Simulation summary

| crystal | system | method | remark | migration energy for exchange with a neighbouring Mo vacancy [eV] |
|---|---|---|---|---|
| In atom occupying an Mo site in amorphous MoN | averaged over the different sites | RPBE on r2SCAN geometries | not checked against measurements; a learned potential made the glass; other atoms move most in some hops; some hops end in hardly any well; sites were chosen for an easy hop of the host's atom | 0.50 |
| Ga on Mo's site in amorphous MoN | mean over sites | RPBE on r2SCAN geometries | not checked against measurements; a learned potential made the glass; other atoms move most in some hops; only 2 sites gave a value; sites were chosen for an easy hop of the host's atom | 0.58 |